First-principles data

Q: What does r2SCAN ΔSCF on r2SCAN+rVV10 geometries give for an N atom (in C5H15N2Si; bonded to 2 C and Si) of the adsorbed product of the step O-H* + SiMe2(NMe2)2 → O-SiMe(NMe2)2* + CH4 on α-cristobalite SiO2(101) surface with 4.9 single silanol groups per nm² (coverage 0.61 per nm²) (remark: its lab check passed, but had no case like this; the product may have lower forms)?
A: The BE(N 1s) relative to E_vac of the surface prior to adsorption (single-line experimental calibration) is 403.99 eV.

Task: estimate the r2SCAN ΔSCF on r2SCAN+rVV10 geometries result for a surface N atom (bonded to H and 2 Si; 0.4 Å below the adsorbate-free surface's top heavy atom) beside reacted SiMe3(NMe2) (split into C4H11NSi (on N and Si), H (on N) and CH3 (on Si)) on clean β-Si3N4(0001) surface (coverage 0.67 per nm²) (remark: its lab check passed, but had no case like this; the surface is metastable, as it has a lower form; other products may be lower).
Answer: BE(N 1s) relative to E_vac of the surface prior to adsorption (single-line experimental calibration) 403.74 eV, XPS chemical shift of N 1s from the substrate component 1.11 eV, initial-state component of the N 1s binding energy shift with respect to the substrate line 0.64 eV and final-state term of ΔEB(N 1s) relative to the substrate peak 0.47 eV